Computed values

Q: What does PET-MAD (a learned potential) give for oxygen on the (0001) face of yttrium with a layer of lead just beneath the top atomic layer?
A: The adsorption energy of oxygen at a coverage of 1/4 ML is -7.79 eV, the oxygen adsorption energy for the coverage step from 1/4 to 1/2 ML is -7.58 eV, the differential O adsorption energy from 1/2 to 1 ML is -7.51 eV and the vertical vibrational frequency of oxygen at a coverage of 1/4 monolayer is 325 cm^-1.

Task: estimate the PET-MAD (a learned potential) result for O on 2 ML Pb/Tl(0001) under +7% strain.
Answer: adsorption energy of oxygen at a coverage of 1/4 ML -2.63 eV, oxygen adsorption energy for the coverage step from 1/4 to 1/2 ML -2.68 eV, differential O adsorption energy from 1/2 to 1 ML -2.55 eV and vertical vibrational frequency of oxygen at a coverage of 1/4 monolayer 215 cm^-1

Q: What does r2SCAN (VASP, four layers) give for oxygen on Pt(111)?
A: The adsorption energy of oxygen at a coverage of 1/4 ML is -1.18 eV, the oxygen adsorption energy for the coverage step from 1/4 to 1/2 ML is -0.628 eV, the differential O adsorption energy from 1/2 to 1 ML is 0.569 eV and the adsorbate-induced work function change at 1/4 ML is 0.09 eV.

Task: estimate the PET-MAD (a learned potential) result for O* on the Ni monolayer of Ni/Rh/Cu(111) with +5% applied strain.
Answer: adsorption energy of oxygen at a coverage of 1/4 ML -4.13 eV, oxygen adsorption energy for the coverage step from 1/4 to 1/2 ML -3.46 eV, differential O adsorption energy from 1/2 to 1 ML -2.10 eV and vertical vibrational frequency of oxygen at a coverage of 1/4 monolayer 447 cm^-1

Q: What does BEEF-vdW (Quantum ESPRESSO) give for the O/Hf(0001) system at an applied strain of -3%?
A: The adsorption energy of oxygen at a coverage of 1/4 ML is -5.74 eV, the oxygen adsorption energy for the coverage step from 1/4 to 1/2 ML is -5.58 eV, the differential O adsorption energy from 1/2 to 1 ML is -5.01 eV and the vertical vibrational frequency of oxygen at a coverage of 1/4 monolayer is 442 cm^-1.

Q: What does r2SCAN (our DFT code, free layers: 2, k points: 12, layers: 4) give for the O/Ru(0001) system at an applied strain of -2.5%?
A: The adsorption energy of oxygen at a coverage of 1/4 ML is -2.85 eV and the adsorbate-induced work function change at 1/4 ML is 0.19 eV.

Q: What does PET-MAD (a learned potential) give for O* on the W monolayer of W/Os/Pd(111) with +4% applied strain?
A: The adsorption energy of oxygen at a coverage of 1/4 ML is -5.77 eV, the oxygen adsorption energy for the coverage step from 1/4 to 1/2 ML is -5.63 eV, the differential O adsorption energy from 1/2 to 1 ML is -5.24 eV and the vertical vibrational frequency of oxygen at a coverage of 1/4 monolayer is 524 cm^-1.

Task: estimate the BEEF-vdW (VASP) result for oxygen on a monolayer of Ti on Hf(0001).
Answer: adsorption energy of oxygen at a coverage of 1/4 ML -6.02 eV, adsorbate-induced work function change at 1/4 ML 0.03 eV and vertical vibrational frequency of oxygen at a coverage of 1/4 monolayer 423 cm^-1

Task: estimate the the mean of r2SCAN and BEEF-vdW result for O on Th(111).
Answer: adsorption energy of oxygen at a coverage of 1/4 ML -5.42 eV, oxygen adsorption energy for the coverage step from 1/4 to 1/2 ML -5.37 eV, differential O adsorption energy from 1/2 to 1 ML -5.38 eV, vertical vibrational frequency of oxygen at a coverage of 1/4 monolayer 350 cm^-1 and layer inversion energy for the two outermost layers under adsorbed oxygen 0.00 eV atom⁻¹

Task: estimate the r2SCAN (our DFT code) result for oxygen on a monolayer of Ti on Ir(111) at +3% strain.
Answer: adsorption energy of oxygen at a coverage of 1/4 ML -6.86 eV, oxygen adsorption energy for the coverage step from 1/4 to 1/2 ML -5.77 eV, differential O adsorption energy from 1/2 to 1 ML -5.33 eV, adsorbate-induced work function change at 1/4 ML 0.30 eV and vertical vibrational frequency of oxygen at a coverage of 1/4 monolayer 498 cm^-1

Q: What does BEEF-vdW (VASP, free layers: 2, k points: 12, layers: 6) give for the O/Ag(111) system at an applied strain of +5%?
A: The adsorption energy of oxygen at a coverage of 1/4 ML is -0.538 eV and the adsorbate-induced work function change at 1/4 ML is 1.19 eV.

Q: What does PET-MAD (a learned potential) give for oxygen on the (111) face of nickel with a layer of copper just beneath the top atomic layer?
A: The adsorption energy of oxygen at a coverage of 1/4 ML is -3.71 eV, the oxygen adsorption energy for the coverage step from 1/4 to 1/2 ML is -2.57 eV, the differential O adsorption energy from 1/2 to 1 ML is -0.792 eV and the vertical vibrational frequency of oxygen at a coverage of 1/4 monolayer is 552 cm^-1.

Q: What does the mean of r2SCAN and BEEF-vdW give for oxygen on Ir(111) at +1.3% strain?
A: The adsorption energy of oxygen at a coverage of 1/4 ML is -1.68 eV, the oxygen adsorption energy for the coverage step from 1/4 to 1/2 ML is -1.37 eV, the differential O adsorption energy from 1/2 to 1 ML is -0.546 eV, the adsorbate-induced work function change at 1/4 ML is 0.16 eV, the vertical vibrational frequency of oxygen at a coverage of 1/4 monolayer is 466 cm^-1 and the layer inversion energy for the two outermost layers under adsorbed oxygen is 0.00 eV atom⁻¹.

Task: estimate the PET-MAD (a learned potential) result for oxygen on a monolayer of Pt on Ir(111).
Answer: adsorption energy of oxygen at a coverage of 1/4 ML -1.74 eV, oxygen adsorption energy for the coverage step from 1/4 to 1/2 ML -1.02 eV, differential O adsorption energy from 1/2 to 1 ML 0.285 eV and vertical vibrational frequency of oxygen at a coverage of 1/4 monolayer 462 cm^-1

Task: estimate the HSE06 (VASP) result for O* on the Ti monolayer of Ti/Rh/Ir(111) with +3.5% applied strain.
Answer: adsorption energy of oxygen at a coverage of 1/4 ML -7.17 eV and adsorbate-induced work function change at 1/4 ML 0.43 eV

Task: estimate the the mean of r2SCAN and BEEF-vdW result for oxygen on a monolayer of Ni on Co on Ni(111).
Answer: adsorption energy of oxygen at a coverage of 1/4 ML -2.19 eV, oxygen adsorption energy for the coverage step from 1/4 to 1/2 ML -1.18 eV, differential O adsorption energy from 1/2 to 1 ML 0.325 eV, adsorbate-induced work function change at 1/4 ML 0.99 eV, vertical vibrational frequency of oxygen at a coverage of 1/4 monolayer 498 cm^-1 and layer inversion energy for the two outermost layers under adsorbed oxygen -0.064 eV atom⁻¹

Q: What does the mean of r2SCAN and BEEF-vdW give for oxygen adsorbed on a single atomic layer of aluminum on silver (111)?
A: The adsorption energy of oxygen at a coverage of 1/4 ML is -4.47 eV, the oxygen adsorption energy for the coverage step from 1/4 to 1/2 ML is -4.57 eV, the differential O adsorption energy from 1/2 to 1 ML is -5.50 eV, the vertical vibrational frequency of oxygen at a coverage of 1/4 monolayer is 333 cm^-1 and the layer inversion energy for the two outermost layers under adsorbed oxygen is 2.1 eV atom⁻¹.

Q: What does the mean of r2SCAN and BEEF-vdW give for oxygen on Re(0001) at -1% strain?
A: The adsorption energy of oxygen at a coverage of 1/4 ML is -3.49 eV, the oxygen adsorption energy for the coverage step from 1/4 to 1/2 ML is -3.36 eV, the adsorbate-induced work function change at 1/4 ML is 0.16 eV, the vertical vibrational frequency of oxygen at a coverage of 1/4 monolayer is 556 cm^-1 and the layer inversion energy for the two outermost layers under adsorbed oxygen is 0.00 eV atom⁻¹.

Q: What does BEEF-vdW (VASP, free layers: 2, k points: 12, layers: 5) give for oxygen on Co(0001) at -3% strain?
A: The adsorption energy of oxygen at a coverage of 1/4 ML is -2.28 eV, the oxygen adsorption energy for the coverage step from 1/4 to 1/2 ML is -1.36 eV and the adsorbate-induced work function change at 1/4 ML is 0.77 eV.

Task: estimate the PET-MAD (a learned potential) result for oxygen on Lu(0001) at +8% strain.
Answer: adsorption energy of oxygen at a coverage of 1/4 ML -7.61 eV, oxygen adsorption energy for the coverage step from 1/4 to 1/2 ML -7.51 eV, differential O adsorption energy from 1/2 to 1 ML -7.45 eV and vertical vibrational frequency of oxygen at a coverage of 1/4 monolayer 142 cm^-1

Q: What does r2SCAN (VASP) give for O on Nb(110)?
A: The adsorption energy of oxygen at a coverage of 1/4 ML is -5.14 eV, the oxygen adsorption energy for the coverage step from 1/4 to 1/2 ML is -4.89 eV, the adsorbate-induced work function change at 1/4 ML is -0.15 eV and the vertical vibrational frequency of oxygen at a coverage of 1/4 monolayer is 481 cm^-1.

Q: What does r2SCAN (our DFT code) give for chemisorbed oxygen on Ir/Re(0001) capped with one monolayer of Re (-2% strain)?
A: The adsorption energy of oxygen at a coverage of 1/4 ML is -3.54 eV, the oxygen adsorption energy for the coverage step from 1/4 to 1/2 ML is -3.51 eV, the differential O adsorption energy from 1/2 to 1 ML is -3.06 eV and the vertical vibrational frequency of oxygen at a coverage of 1/4 monolayer is 551 cm^-1.

Q: What does the mean of r2SCAN and BEEF-vdW give for the O/Al(111) system at an applied strain of -4.9%?
A: The adsorption energy of oxygen at a coverage of 1/4 ML is -4.35 eV, the oxygen adsorption energy for the coverage step from 1/4 to 1/2 ML is -4.32 eV, the differential O adsorption energy from 1/2 to 1 ML is -4.57 eV, the adsorbate-induced work function change at 1/4 ML is 0.09 eV and the layer inversion energy for the two outermost layers under adsorbed oxygen is 0.00 eV atom⁻¹.

Task: estimate the r2SCAN (VASP) result for O/Pt(1 ML)/Ag/Au(111).
Answer: adsorption energy of oxygen at a coverage of 1/4 ML -1.74 eV, oxygen adsorption energy for the coverage step from 1/4 to 1/2 ML -0.905 eV, differential O adsorption energy from 1/2 to 1 ML 0.652 eV and vertical vibrational frequency of oxygen at a coverage of 1/4 monolayer 401 cm^-1